Computed values

r2SCAN+U gives Al8CoZn3O16 (space group P-4m2) (T = 300 K) a κL,a of 27 W/m-K, a κ_lat (b axis) of 27 W/m-K and a lattice thermal conductivity along the c axis of 28 W/m-K.

r2SCAN meta-GGA predicts that ZnMg2As2 (space group P3m1) (T = 300 K) has a phononic part of the thermal conductivity of 1.8 W/m-K, a phonon thermal conductivity of the isotopically pure crystal of 1.8 W/m-K, a lattice contribution to the thermal conductivity with 100 nm grains of 1.5 W/m-K, a lattice contribution to the thermal diffusivity of 0.92 mm²/s, a CV/V of 1.94 MJ/(m³ K) and a heat-capacity-weighted relative anharmonic linewidth (% of phonon frequency) of 4.1.